Computed values

When Sr2Ag(PO4)2 (space group C2/m) is calculated with r2SCAN, the volume is 14.8 Å³ per atom.
When antiperovskite Fe3RhN (space group Pm-3m) is calculated with r2SCAN, the volume is 11.3 Å³ per atom.
When NaCd2InS4 (space group Cm) is calculated with r²SCAN+rVV10, the volume is 25.6 Å³ per atom.
We ran r2SCAN on CaRh2Zn3 (space group P6/mmm) and found that its volume is 16.9 Å³ per atom.
We ran r²SCAN+rVV10 on Pb2OBrCl (space group Cmme) and found that its volume is 25.5 Å³ per atom.
When Mn3Be2Al (space group P-3m1) is calculated with r2SCAN, the volume is 11.4 Å³ per atom.
We ran r2SCAN on NaNi2P (space group P63/mmc) and found that its volume is 16.0 Å³ per atom.
When CaBiO2Cl (space group Cmcm) is calculated with HSE06+D3, the volume is 17.6 Å³ per atom.
We ran r2SCAN on CsEuF3 (space group Pm-3m) and found that its volume is 21.8 Å³ per atom.
When NiHf2Te2 (space group I4/mmm) is calculated with r²SCAN+rVV10, the volume is 22.4 Å³ per atom.
We ran HSE06 on LuInGa2O6 (space group P-3m1) and found that its volume is 11.7 Å³ per atom.
We ran r²SCAN+rVV10 on TlCu3S2 (space group C2/m) and found that its volume is 17.5 Å³ per atom.
When ReAlSi (space group I4mm) is calculated with r2SCAN, the volume is 13.5 Å³ per atom.
When Sc5MnSi2 (space group Cmcm) is calculated with PBE, the volume is 19.7 Å³ per atom.
We ran r2SCAN on Sm2Rh2Sn (space group P4/mbm) and found that its volume is 21.8 Å³ per atom.
When BaLaDyMgS5 (space group Cmc21) is calculated with PBE, the volume is 24.6 Å³ per atom.